DFT results

We ran phonons alone in PBEsol, with the spins held in order, at 300 K on Fe3Pd5 in Cmmm and found that its phonon-limited mean free path of electrons at 300 K is 68.2 nm and its phonon-limited resistivity at 300 K is 2.73 μΩ cm.
We ran phonons alone in PBEsol, with the spins held in order, at 300 K on FeCo2Ni3Pt3 in Imm2 and found that its phonon-limited mean free path of electrons at 300 K is 38.3 nm and its phonon-limited resistivity at 300 K is 4.30 μΩ cm.
We ran phonons alone in PBEsol, with the spins held in order, at 300 K on MnPd6Tl in I4mm and found that its phonon-limited mean free path of electrons at 300 K is 15.7 nm and its phonon-limited resistivity at 300 K is 17.96 μΩ cm.
We ran phonons alone in PBEsol, with the spins held in order, at 300 K on FeNi2Pt in P42/mmc and found that its phonon-limited mean free path of electrons at 300 K is 35.5 nm and its phonon-limited resistivity at 300 K is 4.47 μΩ cm.
We ran phonons alone in PBEsol, with the spins held in order, at 300 K on Fe14CoAl in Cmmm and found that its phonon-limited mean free path of electrons at 300 K is 6.7 nm and its phonon-limited resistivity at 300 K is 20.75 μΩ cm.
We ran phonons alone in PBEsol, with the spins held in order, at 300 K on Mn2Co4GeSi in R-3m and found that its phonon-limited mean free path of electrons at 300 K is 12.3 nm and its phonon-limited resistivity at 300 K is 11.46 μΩ cm.
We ran phonons alone in PBEsol, with the spins held in order, at 300 K on Fe5Co2 in R-3m and found that its phonon-limited mean free path of electrons at 300 K is 45.8 nm and its phonon-limited resistivity at 300 K is 3.19 μΩ cm.
We ran phonons alone in PBEsol, with the spins held in order, at 300 K on Fe5Co4Al in R3m and found that its phonon-limited mean free path of electrons at 300 K is 32.5 nm and its phonon-limited resistivity at 300 K is 5.59 μΩ cm.
When MnPd7 in Fm-3m is calculated with phonons alone in PBEsol, with the spins held in order, at 300 K, the phonon-limited mean free path of electrons at 300 K is 18.4 nm and the phonon-limited resistivity at 300 K is 7.29 μΩ cm.
When Hf2MnCo5B2 in P4/mbm is calculated with phonons alone in PBEsol, with the spins held in order, at 300 K, the phonon-limited mean free path of electrons at 300 K is 13.2 nm and the phonon-limited resistivity at 300 K is 21.13 μΩ cm.
When cubic quadruple perovskite LaMn7O12 is calculated with phonons alone in PBEsol, with the spins held in order, at 300 K, the phonon-limited mean free path of electrons at 300 K is 3.0 nm and the phonon-limited resistivity at 300 K is 80.87 μΩ cm.
When MnCo3 in P4/mmm is calculated with phonons alone in PBEsol, with the spins held in order, at 300 K, the phonon-limited mean free path of electrons at 300 K is 18.0 nm and the phonon-limited resistivity at 300 K is 8.75 μΩ cm.
We ran phonons alone in PBEsol, with the spins held in order, at 300 K on FeCoNi2 in P4_2/mmc and found that its phonon-limited mean free path of electrons at 300 K is 69.8 nm and its phonon-limited resistivity at 300 K is 2.09 μΩ cm.
We ran phonons alone in PBEsol, with the spins held in order, at 300 K on GdFeNi2 in Cm and found that its phonon-limited mean free path of electrons at 300 K is 5.0 nm and its phonon-limited resistivity at 300 K is 64.39 μΩ cm.